Q: What does r2SCAN give for Zr2VPdN (P4/mmm, #123) (remark: metallic, and in good metals electrons carry most of the heat)?
A: The Pugh ratio (K/G) is 1.93, the longitudinal wave velocity is 6.29 km/s, the transverse sound velocity is 3.48 km/s, the average sound speed v_avg is 3.88 km/s, the Debye temperature is 461 K and the minimum lattice thermal conductivity κ_min is 1.2 W/m·K.

Task: estimate the r2SCAN result for costibite (cobalt sulfoantimonide).
Answer: R at λ = 450 nm 45 %, R at λ = 550 nm 47 %, R at λ = 633 nm 50 % and R at λ = 650 nm 50 %

Q: What does r2SCAN+rVV10 shifted to the HSE06 gap give for C34H24Cl2O6 (P-1, #2)?
A: The refractive index in the long-wavelength limit is 1.87, the optical dielectric constant is 3.50, the real part of the complex refractive index at 589 nm is 1.96, the birefringence in the long-wavelength limit is 0.519, the birefringence at 589 nm is 0.645 and the Abbe number Vd is 11.

Task: estimate the r2SCAN result for SrAgIn6 (P4/mmm, #123).
Answer: unscreened Drude plasma energy 4.87 eV, smallest eigenvalue of the unscreened plasma frequency tensor 3.77 eV, lowest plasmon frequency 10.82 eV, plasmonic figure of merit −ε′/ε″ at 633 nm 0.28, solar absorptance at zero transmittance 31 % and daylight transmittance of a 10 nm film 18 %

Task: estimate the r2SCAN shifted to the HSE06 gap result for MgZn3F8 (Cm, #8).
Answer: direct optical absorption onset E_onset at 1 μm⁻¹ 7.45 eV, calculated absorption onset energy minus bandgap 0.88 eV, direct optical absorption onset E_onset at 10 μm⁻¹ 8.16 eV, optical absorption coefficient for vertical transitions at a wavelength of 589 nm 0.00 per μm and ideal solar conversion efficiency of a 0.5 micron thick PV cell without phonon-assisted absorption 0.0 %

Q: What does r2SCAN give for YHfAl4 (F-43m, #216)?
A: The ε2^inter(3 eV) is 16 and the ε2^inter(5 eV) is 9.4.

Q: What does r2SCAN give for CaZnIn3 (I4mm, #107)?
A: The ε2^inter(0.5 eV) is 15, the ε2^inter(0.75 eV) is 19, the ε2^inter(1 eV) is 21, the ε2^inter(1.25 eV) is 29, the ε2^inter(1.5 eV) is 31 and the ε2^inter(2 eV) is 30.

Q: What does r2SCAN give for PrPmV2O8 (I-4m2, #119)?
A: The minimum V–O interatomic distance is 1.71 Å, the minimum Pm–O interatomic distance is 2.41 Å and the minimum Pr–O interatomic distance is 2.43 Å.